formula  case  method  remark  IP − IP_bare (each from the bulk valence band edge and averaged over both faces) [eV]
substrate-free Hf<sub>0.5</sub>Zr<sub>0.5</sub>O<sub>2</sub> film with a thickness of 8 cation layers, cut parallel to the (101) plane of the polar Pca21 crystal  polarized along c, alternating planes of hafnium and zirconium, 2 oxygen per 37 Å² of each face exchanged for 2 fluorine apiece  one-shot HSE06 on r2SCAN+rVV10 orbitals and geometries  not checked against measurements; the bare film is only metastable; it may have no barrier to the lower form; only metastable  2.53